## Ru(0001) surface with a monolayer of hydrogen adsorbed at fcc hollow sites, surface Ru atom (bonded to 3 H and 9 Ru, and to Si of the adsorbate; 0.2 Å above the adsorbate-free surface's top heavy atom) beside intact adsorbed SiF2, coverage 0.99 × 10¹⁴ cm⁻²
RPBE ΔSCF on r2SCAN+rVV10 geometries results
remark: its lab check passed, but had no case like this; a bond of the surface opens
binding energy of the Ru 3d5/2 photoemission line (zero at the Fermi level, calibrated using one measured line): 280.03 eV
Ru 3d5/2 relative binding energy (substrate line set to zero): 0.03 eV